Computed values

## Cs2CaBr2I2 in I4/mmm, #139
PBEsol results
mean electronic relative permittivity: 3.170
long-wavelength refractive index (mean over directions): 1.780
birefringence (extraordinary less ordinary index): 0.017

## AuIn2 in Fm-3m, #225, ε_[111] = +0.8%, uniaxial
HSE06 results
lowest optical phonon at the zone centre (negative if imaginary): 112.0 cm⁻¹

## BeMn3Te4 in P3m1, #156
PBEsol results
remark: not the ground state
energy of formation: 0.07 eV per atom

## Cu2CdSnTe4 in I-42m, +2.25% uniaxial strain along [100]
r2SCAN+rVV10 results
remark: doubtful: the gap is so narrow that the bands may be crossed or inverted
computed band gap: 0.14 eV

## CaTiN2 in Pmmn, #59
DD-RSH-CAM results
computed smallest direct gap: 2.026 eV

## Pt5SnP in P4/mmm, #123
LDA results
lowest optical phonon at the zone centre (negative if imaginary): 54.98 cm⁻¹

## MgB2O4 in C2/c, #15
r2SCAN results
computed band gap: 7.64 eV

## Sr2GeO4 in I4/mmm, #139
RS-DDH results
computed smallest direct gap: 5.885 eV